Calculations on a C atom (bonded to 3 H and N; one of 8 alike) of intact adsorbed Sn(NMe2)4 on Si(100)-p(2×2) (clean, buckled dimers) (surface coverage 0.85 nm⁻²) with r2SCAN on r2SCAN+rVV10 geometries (remark: at best metastable, as a reacted form is lower) yield a Bader charge of C (ground state) of 0.36 e, a Bader charge of C (with the core hole, counting its charge) of -0.75 e, an adsorbate's gain of Bader electrons with the core hole (which overstates the charge transfer) of 0.17 and a range of the initial-state C 1s shifts over the like atoms (highest less lowest) of 0.59 eV.
With r2SCAN on HSE06 geometries, we obtain for a vacancy of N next to interstitial H in β-Si3N4 [P63/m] (charge -3, spin 1/2, on the N site with 3 Si at a mean 1.74 Å, about Cs symmetry, nucleus: Si with 4 N at 1.71 to 1.75 Å, 5.01 Å from the atom with the most spin, mean of 2 alike) (remark: the isotropic part lacks core polarization) an isotropic ²⁹Si hyperfine coupling a of -64.7 MHz and an axial ²⁹Si hyperfine coupling b (A∥ = a + 2b) of -2.63 MHz.
Calculations on AsH3 adsorbed on a-HfO2 (6.7 OH/nm²) (1.19 nm² surface unit cell) with optB88-vdW//r2SCAN+rVV10 (remark: not checked against measurements; one patch of a glass that a learned potential made) yield a molecular adsorption energy (negative if bound) of -0.54 eV.
Calculations on lithium- and scandium-codoped wurtzite ZnO, with 16.7% and 16.7% of cation sites occupied, respectively (0 GPa, Zn32Li8Sc8O48 quasirandom supercell, single configuration, one polar domain) with HSE06 (remark: not checked against measurements) yield an elastic constant C11 of 171 GPa, an elastic constant C12 of 100 GPa, an elastic constant C13 of 85 GPa, an elastic constant C33 of 109 GPa and an elastic constant C44 of 46 GPa.
With r2SCAN, we obtain for Cu_i in diamond-cubic germanium [No. 227] (most stable configuration of each charge state) an isotropic principal value of the elastic dipole (positive if it expands the crystal) (charge +1, Fermi level at the valence band top) of 4.2 eV.
Calculations on an H atom (neighbours Ga at 1.66 Å (which has 3 O), Ga at 1.71 Å (4 O); nearest O at 2.46 and 2.63 Å) at an O vacancy holding one H (charge 0; as H on metal; the missing O was bonded to 3 Ga; nearest metals Ga at 1.8 Å, Ga at 1.9 Å, Ga at 2.2 Å, Ga at 3.3 Å and In at 3.9 Å) in amorphous In-Ga oxide (In:Ga = 1:5) with LAK on r2SCAN geometries (remark: not checked against measurements; a learned potential made the glass; the structure isn't a minimum in HSE06; this form is never the stable one in HSE06) yield an isotropic ¹H hyperfine coupling of 11.8 MHz, a principal ¹H hyperfine value (smallest in size) of 9.7 MHz, a principal ¹H hyperfine value (middle in size) of 10.2 MHz and a principal ¹H hyperfine value (largest in size) of 15.7 MHz.
With ωB97X-D3(BJ), we obtain for gaseous Ti(SH)⁻ (triplet, anion of: (sulfanyl)titanium) a Hirshfeld charge on the Ti atom of -0.56 e, a Hirshfeld charge on the sulfanyl ligand of -0.43 e, a Hirshfeld spin population on the Ti atom of 1.96 and a Hirshfeld spin population on the sulfanyl ligand of 0.04.
With r2SCAN, we obtain for a Zn atom (bonded to 4 O; 3.44 Å from the defect) at interstitial H (charge -1; as a hydroxyl; nearest metals Zn at 2.4 Å, Ga at 2.5 Å, Zn at 3.0 Å, In at 3.2 Å and Ga at 3.3 Å) in amorphous mixed oxide of indium, gallium and zinc in the atomic proportions 4:2:3 (remark: not checked against measurements; a learned potential made the glass; it may ionize in a larger cell; metals trap two of the electrons, and in HSE06 such forms are almost never as stable as charge +1; includes a lasting rearrangement of the glass; without the cell's charged background, about 0.2 eV higher per unit of positive charge; with the core hole its sign may differ) an initial-state Zn 1s binding-energy shift (relative to its element's mean in the defect-free film) of 0.02 eV and an initial-state Zn 1s binding-energy shift (relative to the same atom without the defect) of -0.21 eV.
Calculations on amorphous indium gallium oxide (1:1 In:Ga) with one O replaced by N with r2SCAN (remark: a learned potential made the glass; not checked against measurements, and a related check on crystals missed; a single hole may be bound too weakly) yield a standard deviation over sites of the transition level (+1/0) of 0.52 eV, a standard deviation over sites of the transition level (0/-1) of 0.34 eV, a standard deviation over sites of the transition level above valence band (+1/0) of 0.55 eV and a standard deviation over sites of the transition level above valence band (0/-1) of 0.31 eV.
Calculations on Ti2InC [P63/mmc] ((0001) top surface, current in that plane and perpendicular to [11-20], single crystal with fully diffuse surfaces) with r2SCAN + a Boltzmann size-effect model (remark: not checked against measurements; its bulk resistivity comes from a calculation that missed its lab check) yield a square-wire resistivity at 295 K (5 nm wide) of 22.9 μΩ cm, a square-wire resistivity at 295 K (10 nm wide) of 16.2 μΩ cm and a square-wire resistivity at 295 K (20 nm wide) of 12.6 μΩ cm.
Calculations on a Zn atom (bonded to 4 O and 1 H; to 4 O without the defect; 1.96 Å from the defect) at interstitial H (charge -1; as H on metal; nearest metals Ga at 1.6 Å, Zn at 2.0 Å, Zn at 2.8 Å, Zn at 2.9 Å and Zn at 3.1 Å) in amorphous Ga-Zn oxide (Ga:Zn = 1:5) with HSE06 on r2SCAN geometries (remark: such values missed their lab check; a learned potential made the glass; usually not the lowest form at this charge; includes a lasting rearrangement of the glass) yield a quadrupole coupling C_Q of ⁶⁷Zn of 20.1 MHz.
With r2SCAN, we obtain for 3C-SiC (F-43m) with N on 1.56% of the C sites (7.6×10²⁰ cm⁻³) (periodic array of neutral dopants, at the undoped r2SCAN lattice, no spin-orbit coupling) (remark: not checked against measurements) a shift on doping of the lowest level into which the conduction band edge splits of -0.119 eV, a spectral weight of the lowest level into which the conduction band edge splits of 33 %, a shift on doping of the second-lowest level into which the conduction band edge splits of -0.004 eV and a spectral weight of the second-lowest level into which the conduction band edge splits of 67 %.